Simulation summary

Y3NiCd2 [P-3m1] by MACE-MPA-0 (machine-learned potential) => C44 27.52 GPa, Poisson's ratio νH in the Hill approximation 0.308, aggregate compressional wave velocity VP 3.946 km/s, S-wave velocity of the polycrystalline material 2.078 km/s, θD from elastic constants 239.7 K
RbMgAgTe2 (rubidium magnesium silver telluride) [I-4m2, no. 119] by PET-MAD-S 1.6 (machine-learned potential) => C44 8.12 GPa, Poisson's ratio νH in the Hill approximation 0.291, aggregate compressional wave velocity VP 2.718 km/s, S-wave velocity of the polycrystalline material 1.476 km/s, θD from elastic constants 154.4 K
GdCu2Al3 [P6/mmm] by PET-OMat-S (machine-learned potential) => C44 73.29 GPa, Poisson's ratio νH in the Hill approximation 0.220, aggregate compressional wave velocity VP 5.457 km/s, S-wave velocity of the polycrystalline material 3.269 km/s, θD from elastic constants 419.4 K
CaLa2PbO6 (calcium lanthanum lead oxide) [R-3, no. 148] by MACE-MPA-0 (machine-learned potential) => C44 37.22 GPa, Poisson's ratio νH in the Hill approximation 0.273, aggregate compressional wave velocity VP 4.738 km/s, S-wave velocity of the polycrystalline material 2.648 km/s, θD from elastic constants 348.2 K
ScTiMn4 intermetallic [P4/mmm, no. 123] by PET-OMat-S (machine-learned potential) => C44 93.95 GPa, Poisson's ratio νH in the Hill approximation 0.188, aggregate compressional wave velocity VP 5.827 km/s, S-wave velocity of the polycrystalline material 3.613 km/s, θD from elastic constants 500.6 K
HfCr4Al3 intermetallic [P4/mmm, no. 123] by MACE-MPA-0 (machine-learned potential) => C44 87.54 GPa, Poisson's ratio νH in the Hill approximation 0.235, aggregate compressional wave velocity VP 5.443 km/s, S-wave velocity of the polycrystalline material 3.201 km/s, θD from elastic constants 429.3 K
Sr4In2C [I41/amd] by MACE-MPA-0 (machine-learned potential) => C44 20.16 GPa, Poisson's ratio νH in the Hill approximation 0.208, aggregate compressional wave velocity VP 3.522 km/s, S-wave velocity of the polycrystalline material 2.139 km/s, θD from elastic constants 222.0 K
NaLiSnTeO6 [R3, no. 146] by SevenNet-l3i5 (machine-learned potential) => C44 10.28 GPa, Poisson's ratio νH in the Hill approximation 0.270, aggregate compressional wave velocity VP 4.024 km/s, S-wave velocity of the polycrystalline material 2.258 km/s, θD from elastic constants 317.4 K
W2CoNi4Cu intermetallic [P4/mmm, no. 123] by SevenNet-0 (machine-learned potential) => C44 88.58 GPa, Poisson's ratio νH in the Hill approximation 0.368, aggregate compressional wave velocity VP 5.434 km/s, S-wave velocity of the polycrystalline material 2.480 km/s, θD from elastic constants 362.1 K
CsRbPdSi2 (cesium rubidium palladium silicide) [P3m1, no. 156] by PET-OMat-S (machine-learned potential) => C44 1.94 GPa, Poisson's ratio νH in the Hill approximation 0.304
SrTiH4 (strontium titanium hydride) [R-3m, no. 166] by MACE-MPA-0 (machine-learned potential) => C44 37.79 GPa, Poisson's ratio νH in the Hill approximation 0.260, aggregate compressional wave velocity VP 5.308 km/s, S-wave velocity of the polycrystalline material 3.022 km/s, θD from elastic constants 454.2 K
Be3HgSe4 (beryllium mercury selenide) [P-43m, no. 215] by r2SCAN => C44 41.40 GPa, Poisson's ratio νH in the Hill approximation 0.290, aggregate compressional wave velocity VP 4.555 km/s, S-wave velocity of the polycrystalline material 2.477 km/s, θD from elastic constants 303.1 K
Sc6TaO12 (scandium tantalum oxide) [R-3, no. 148] by SevenNet-l3i5 (machine-learned potential) => C44 61.48 GPa, Poisson's ratio νH in the Hill approximation 0.334, aggregate compressional wave velocity VP 6.716 km/s, S-wave velocity of the polycrystalline material 3.354 km/s, θD from elastic constants 493.3 K
In3PAs2 [I-4m2, no. 119] by PET-OMat-S (machine-learned potential) => C44 36.24 GPa, Poisson's ratio νH in the Hill approximation 0.272, estimated Vickers hardness (empirical correlation) 4.165 GPa, aggregate compressional wave velocity VP 4.160 km/s, S-wave velocity of the polycrystalline material 2.328 km/s, θD from elastic constants 252.4 K
La2CrAlO6 (lanthanum chromium aluminum oxide) [P4/mmm, no. 123], lattice fixed to that of Ac2CrAlO6 by CHGNet 0.3.0 (machine-learned potential) => C44 71.23 GPa, Poisson's ratio νH in the Hill approximation 0.304, aggregate compressional wave velocity VP 6.266 km/s, S-wave velocity of the polycrystalline material 3.323 km/s, θD from elastic constants 480.2 K
V4Mo intermetallic [R-3m, no. 166] by PET-OMat-S (machine-learned potential) => C44 45.09 GPa, Poisson's ratio νH in the Hill approximation 0.432, aggregate compressional wave velocity VP 5.517 km/s, S-wave velocity of the polycrystalline material 1.909 km/s, θD from elastic constants 268.8 K
Nb4W3Mo2 [P-3m1] by MACE-MPA-0 (machine-learned potential) => C44 125.9 GPa, Poisson's ratio νH in the Hill approximation 0.351, aggregate compressional wave velocity VP 5.710 km/s, S-wave velocity of the polycrystalline material 2.732 km/s, θD from elastic constants 356.7 K
V7Ag [I4/mmm] by PET-OMAD-S (machine-learned potential) => C44 23.76 GPa, Poisson's ratio νH in the Hill approximation 0.402, aggregate compressional wave velocity VP 5.511 km/s, S-wave velocity of the polycrystalline material 2.236 km/s, θD from elastic constants 317.5 K
AlInN2 [P3m1] by PET-OMat-S+D3(BJ) (machine-learned potential) => C44 67.80 GPa, Poisson's ratio νH in the Hill approximation 0.281, estimated Vickers hardness (empirical correlation) 12.11 GPa, aggregate compressional wave velocity VP 6.954 km/s, S-wave velocity of the polycrystalline material 3.841 km/s, θD from elastic constants 542.4 K
La3CuTiSe7 [P63] by PET-OMat-S (machine-learned potential) => C44 23.15 GPa, Poisson's ratio νH in the Hill approximation 0.296, aggregate compressional wave velocity VP 3.784 km/s, S-wave velocity of the polycrystalline material 2.037 km/s, θD from elastic constants 228.2 K
Cs2AgAuS2 (cesium silver gold sulfide) [P-6m2, no. 187] by LDA+SOC => C44 17.64 GPa, Poisson's ratio νH in the Hill approximation 0.352, aggregate compressional wave velocity VP 3.188 km/s, S-wave velocity of the polycrystalline material 1.522 km/s, θD from elastic constants 170.3 K
Fe7Pd2 intermetallic [P-3m1, no. 164] by SevenNet-l3i5 (machine-learned potential) => C44 25.24 GPa, Poisson's ratio νH in the Hill approximation 0.411, aggregate compressional wave velocity VP 4.707 km/s, S-wave velocity of the polycrystalline material 1.832 km/s, θD from elastic constants 265.0 K
Sn2PtS6 (tin platinum sulfide) [P-3m1, no. 164] by PET-OMat-S+D3(BJ) (machine-learned potential) => C44 14.09 GPa, Poisson's ratio νH in the Hill approximation 0.240
Os2B3 (osmium boride) [P6_3/mmc, no. 194] by MACE-MPA-0 (machine-learned potential) => C44 166.2 GPa, Poisson's ratio νH in the Hill approximation 0.289, aggregate compressional wave velocity VP 5.997 km/s, S-wave velocity of the polycrystalline material 3.269 km/s, θD from elastic constants 513.2 K